First-principles data

DFT-r2SCAN gives an O atom (bonded to 3 In; to 3 In and 1 Zn without the defect; 3.92 Å from the defect) at an O vacancy holding two H (charge 0; as two H on metals; the missing O was bonded to 1 In, 1 Ga and 2 Zn; nearest metals Ga at 1.9 Å, Zn at 2.1 Å, Zn at 3.1 Å, In at 3.3 Å and In at 3.4 Å) in InGaZnO4 (amorphous, quench rate = 270 K/ps) (remark: such values missed their lab check; a learned potential made the glass; includes a lasting rearrangement of the glass) a ¹⁷O C_Q of 4.70 MHz and an electric field gradient asymmetry parameter of 0.83.